Computed values

Within r²SCAN+rVV10, the reaction Si-N + H2S → Si-SH + H-N of one molecule with one Si-N bond in hydrogenated amorphous silicon carbonitride (SiCN:H) with 39% H (modelled as Si36N22C28H54) (at one 1.71 Å bond picked for a low transition state, with the attacked Si bonded to 4 N, and the leaving N to 1 H and 2 Si at angles of 112° and 127° to the bond, before the molecule comes) (remark: the glass is a bond-switching model) is found to have a net atomic charge on the attacked Si (Bader) of 3.08 e and an AIM charge on the departing nitrogen atom of -2.01 e.
The reaction Si-O + H2 → Si-H + H-O of one molecule with one Si-O bond in low-k organosilicate glass (SiCOH) with a 2:3 CH3:Si ratio (Si27C18O45H54 supercell) (at one 1.64 Å bond picked for a low transition state, with the attacked Si bonded to 3 O and 1 C, and the leaving O to 2 Si at an angle of 127° to the bond, before the molecule comes) was studied in r²SCAN+rVV10 (remark: the glass is a bond-switching model), where its net atomic charge on the attacked Si (Bader) equals 3.14 e and its AIM charge on the departing oxygen atom equals -1.64 e.
Within r²SCAN+rVV10, the reaction Si-O + H2 → Si-H + H-O of one molecule with one Si-O bond in Si2N2O with an amorphous structure (at one 1.68 Å bond picked for a low product, with the attacked Si bonded to 3 O and 1 N, and the leaving O to 2 Si at an angle of 89° to the bond, with the molecule beside it, before it reacts) (remark: a learned potential made the glass) is found to have a net atomic charge on the attacked Si (Bader) of 3.19 e, an AIM charge on the departing oxygen atom of -1.63 e, a Bader charge of the molecule's attacking hydrogen of 0.02 e and a Bader charge on the transferred H atom of -0.03 e.